{"compound": "gas-phase EI fragmentation SnOCl2 + e⁻ → [SnCl2]⁺ + O + 2e⁻", "method": "ωB97M-V//ωB97X-D3(BJ)", "remark": "not checked against measurements", "thermochemical onset at 0 K [eV]": 12.12}
{"compound": "the gas-phase ion-pair formation e⁻ + BCl2(acac) → BCl2⁺ + acac⁻ + e⁻", "system": "acac: acetylacetonato", "method": "r²SCAN-D4//ωB97X-D3(BJ)", "remark": "not checked against measurements", "thermochemical onset at 0 K [eV]": 10.26}
{"compound": "the gas-phase dissociative ionization e⁻ + Fe(CO)4(SMe2) → Fe(CO)4 + Me2S⁺ + 2 e⁻", "method": "PBE0-D3(BJ)//ωB97X-D3(BJ)", "remark": "not checked against measurements; the double hybrid and the other functionals disagree; a ground state's spin is unsure", "thermochemical onset at 0 K [eV]": 9.62}
{"compound": "Co(OAc)⁻ (rearranged structure) + OAc product channel of electron attachment to Co(OAc)2 in the gas phase", "method": "r²SCAN-D4//ωB97X-D3(BJ)", "remark": "not checked against measurements", "thermochemical onset at 0 K [eV]": 3.36}
{"compound": "gas-phase dissociative electron attachment e⁻ + Si(vinyl)Cl → Si(vinyl) + Cl⁻", "method": "CCSD(T)//ωB97X-D3(BJ)", "remark": "not checked against measurements", "thermochemical onset at 0 K [eV]": 0.97}
{"compound": "formation of the LaCl2⁺/NCO⁻ ion pair in electron collisions with free LaCl2(NCO) molecules", "method": "ωB97M-V//ωB97X-D3(BJ)", "remark": "not checked against measurements", "thermochemical onset at 0 K [eV]": 7.68}
{"compound": "the gas-phase dissociative electron attachment e⁻ + SbHF2 → SbF2 + H⁻", "method": "r²SCAN-D4//ωB97X-D3(BJ)", "remark": "not checked against measurements", "thermochemical onset at 0 K [eV]": 1.95}
{"compound": "gas-phase ion-pair formation e⁻ + GaMe(OH)2 → Ga(OH)2⁻ + CH3⁺ + e⁻", "method": "ωB97M-V//ωB97X-D3(BJ)", "remark": "not checked against measurements", "thermochemical onset at 0 K [eV]": 10.89}